Calculated properties

[WC] AgCuNiSn [Ama2], (010) slab, 13.4 Å slab (remark: doubtful: it includes the strain energy of another functional's geometry): surface energy = 1.0 J/m2
[DFT (r2SCAN)] MnFeSi₂ [P4/mmm] (remark: doubtful: a missing or small moment may come from starting with too little spin, or none): density of states within about 0.4 eV of the Fermi energy = 0.699 states/eV per atom
[DFT (r2SCAN)] In₃Sb₂ [P3̄m1], (101̄0) slab, 17.0 Å slab: density of states within about 0.2 eV of the Fermi energy = 0.204 states/eV per atom
[DFT (r2SCAN)] Co2PdNi2 [I4/mmm], (110) surface, 5.4 Å film: surface energy = 2.1 J/m2
[HISS] Mg2NiSi [P63/mmc], (11-20) surface, 8.2 Å film: calculated band gap = 0.0 eV
[hybrid DFT (HSE06)] ScNb2B6 [P6/mmm], (10-10) surface, 9.3 Å film: work function φ = 5.0 eV
[r2SCAN+D3(BJ)-ATM] MgY2Sc [P4mm], (110) surface, 7.4 Å film: density of states within about 0.2 eV of the Fermi energy = 1.942 states/eV per atom
[hybrid DFT (HSE06)] K₄AgAuP₂ [C2/m]: calculated widest gap in the density of states around EF = 1.642 eV, calculated HOMO-LUMO gap = 1.642 eV